Computed values

Formula & Space group & Case & Theory & Remark & Result \\
\hline
the second intermediate in the aqueous cleavage of the Si-O bond of Si-OH at a corner of the cage Si4O6, whose other corners bear H (a cluster model of SiO2) by HF2⁻ & - & 3 further explicit waters, etchant at 1 mol/L, associative path; at this point: adduct & ωB97M-V/SMD//B3LYP-D4 & - & Si-O Wiberg bond order (bond to the leaving group) 0.49; intrinsic atomic orbital charge on the central Si 1.85 e; intrinsic atomic orbital charge on the leaving O -0.77 e; Si-F Wiberg bond order (new bond) 0.51 \\
the gas-phase reaction Pd(dmap)2 + H2O → Pd(OH)(dmap) + Hdmap & - & dmap: 1-dimethylamino-2-propoxo & transition-state theory on r2SCAN-D4//PBE0-D3(BJ) & not checked against measurements; the saddle lies below the separated products; the barrier from the reactants' complex may be much higher & log10 of the rate per molecule in s⁻¹ under 100 Pa of the co-reactant (200 °C) -8.7; log10 of the rate per molecule in s⁻¹ under 100 Pa of the co-reactant (300 °C) -5.4; log10 of the rate per molecule in s⁻¹ under 100 Pa of the co-reactant (400 °C) -3.0 \\
CF$_{4}$ on Rh(211) & - & - & detailed balance with unit sticking on rev-vdW-DF2 & this method missed its lab check on binding energies & log10 of the desorption rate constant in s⁻¹ (200 °C) 13.2; log10 of the desorption rate constant in s⁻¹ (300 °C) 13.3; log10 of the desorption rate constant in s⁻¹ (400 °C) 13.3 \\
bixbyite In$_{2}$O$_{3}$ & - & zinc substituting for indium, on the 24d site with 6 O neighbours at a mean 2.19 Å & r2SCAN with HSE06 band edges & such peaks were too low in GaN; this method missed its lab check on levels & emission peak if radiative (electron capture at charge 0) 0.81 eV \\
α-Al$_{2}$O$_{3}$ & R$\bar{3}$c & gallium substituting for aluminum, charge -1, spin 1/2, about C3 symmetry, nucleus: Al with 6 O at 1.85 to 1.99 Å, 3.37 Å from the atom with the most spin, mean of 3 alike & DD-PBE0 on HSE06 geometries & this charge is never the stable one & quadrupole coupling eQVzz/h of ²⁷Al -5.40 MHz; net spin on the atom (in its Voronoi cell) 0.001 electrons \\
a-InGaZnO$_{4}$ (cooling rate 3 K/ps) & - & O atom (bonded to 1 In, 1 Ga and 1 Zn; 3.55 Å from the defect) at interstitial H (charge -1; as H on metal; nearest metals Zn at 1.6 Å, Zn at 1.8 Å, Ga at 3.0 Å, Zn at 3.4 Å and Zn at 3.4 Å) & LAK on r2SCAN geometries & such values missed their lab check; a learned potential made the glass; usually not the lowest form at this charge; includes a lasting rearrangement of the glass & quadrupole coupling C_Q of ¹⁷O 4.76 MHz \\
cyclo[C(C(C)(CH$_{2}$))CCC(CH$_{3}$)(O)CHCH]* + O* → cyclo[C(C(C)(CH))CCC(CH$_{3}$)(O)CHCH]* + OH* on Ru(10$\bar{1}$1) & - & - & optB88-vdW//rev-vdW-DF2 & not checked against measurements & reaction energy (each species adsorbed separately) 0.73 eV \\
clean germanium-terminated silicon (001) surface, 2×1 & - & reaction Pb (adatom) + Ge (top layer) → Pb (top layer) + Ge (adatom) (an adatom's exchange into the top layer), 2.36 nm² cell & HSE06-D3(BJ)//r2SCAN+rVV10 & not checked against measurements; a spin crossing wasn't calculated; a structure isn't fully relaxed; its electronic state is in doubt & activation barrier 1.50 eV; reverse barrier 0.74 eV \\